Computed values

- ZrMnIrGe (F-43m): DFT-r2SCAN hole mass (harmonic mean over directions) 0.312 m_e
- Mg2Sc2Ir4B (I4/mmm), Cd substituting for Mg, 1 in 8: DFT-r2SCAN lattice constant a 6.018 Å, lattice constant c 7.573 Å, mean distance from the doped site to its nearest neighbour 2.262 Å, change in volume per atom 0.497 %
- hexagonal Br3 Cl3 Ti2 (#189), Cl(i)^0 defect, supercell size: 24 atoms: HSE06+D3(BJ) (remark: doubtful) calculated widest gap near the Fermi level 0.691 eV
- monoclinic Ba1 Sr3 Zn2 (#12), (110) slab, 12.8 Å slab: DFT-PBEsol calculated band gap 0.00 eV
- Li4BaAs2 (R-3m): DFT-PBEsol hole mass (harmonic mean over directions) 0.378 m_e, shear modulus (Hill average) 29.92 GPa, Young's modulus (Hill average) 70.90 GPa, elastic constant C11 86.35 GPa, elastic constant C12 15.73 GPa
- antifluorite K2IrBr6, V(Ir)^0 defect, supercell size: 36 atoms: MS-B86bl density of states within about 0.4 eV of the Fermi level 1.067 states/eV per atom
- monoclinic Al2 O5 S1 Si2 (#8): DFT-HSE06 volume 11.7 Å³/atom
- trigonal Au2 Cu1 Mg3 Y3 (#157), Cu(Mg)^0 defect, 27-atom supercell, referenced to the pure elements: PET-MAD-S 1.6 (machine-learned potential) formation energy 0.44 eV
- CaZn7O8 (P3m1), Hg substituting for Zn (site 3 of 3), 7.14% Hg: DFT-r2SCAN lattice constant a 6.674 Å, lattice constant c 5.285 Å, mean distance from the doped site to its 4 nearest neighbours 2.239 Å, change in volume per atom 2.482 %
- monoclinic C2 N1 Ti8 (#12), (001) slab, 9.0 Å slab: DFT-PBEsol density of states within about 0.2 eV of the Fermi level 1.233 states/eV per atom
- hexagonal Co1 P2 W1 (#194), (11-20) slab, 6.5 Å slab: optB86b-vdW work function 5.16 eV
- tetragonal Ag1 Mg1 Sr2 (#123), Zn(Mg) defect, 1 out of 8: TM density of states within about 0.4 eV of the Fermi level 0.827 states/eV per atom